When diamond-cubic Ge (Fd-3m) (at 4 GPa) is calculated with DFT (PBE), the calculated electronic band gap is 0.33 eV. When B4C3 (No. 166) is calculated with revPBE, the V/N is 6.5 Å³/atom.